{"formula": "AlGa3P3Sb", "sg": "Amm2", "xc": "LDA", "Voigt–Reuss–Hill shear modulus [GPa]": 46.29, "VRH-averaged elastic modulus E [GPa]": 115.6, "ν (Hill average)": 0.248, "calculated Vickers hardness (empirical relation) [GPa]": 6.990, "speed of sound (longitudinal, polycrystalline) [km/s]": 5.662, "S-wave velocity of the polycrystalline material [km/s]": 3.277}
{"formula": "AlPtMo3Nb3", "sg": "R3", "xc": "PET-OMAD-S (machine-learned potential)", "Voigt–Reuss–Hill shear modulus [GPa]": 94.08, "VRH-averaged elastic modulus E [GPa]": 244.5, "C11 [GPa]": 321.6, "C12 [GPa]": 137.0, "C13 [GPa]": 150.4, "C33 [GPa]": 308.4}
{"formula": "ZnMgNa2As2", "sg": "P-4m2", "xc": "PET-MAD-S 1.6 (machine-learned potential)", "Voigt–Reuss–Hill shear modulus [GPa]": 28.02, "VRH-averaged elastic modulus E [GPa]": 68.60, "C11 [GPa]": 91.33, "C12 [GPa]": 11.43, "C13 [GPa]": 21.83, "C33 [GPa]": 80.28}
{"formula": "FeCo2Pd4", "sg": "R-3m", "xc": "EAM (force field)", "Voigt–Reuss–Hill shear modulus [GPa]": 59.75, "VRH-averaged elastic modulus E [GPa]": 162.1, "C11 [GPa]": 289.7, "C12 [GPa]": 148.4, "C13 [GPa]": 128.2, "C33 [GPa]": 303.4}